DFT results

Crystal & Symmetry & Functional & Computed minimum direct energy gap [eV] & experiment \\
\hline
zinc-blende CdTe & F-43m & DFT-LDA & 0.681 & band gap 1.45 eV (bulk) \\
KBeAs & P-6m2 & vdW-DF2 & 0.949 & - \\
layered hexagonal MgMoN$_2$ & - & HSE06 hybrid DFT & 2.357 & - \\
La$_4$N$_2$O$_3$ & C2/m & HSE06 hybrid DFT & 2.738 & - \\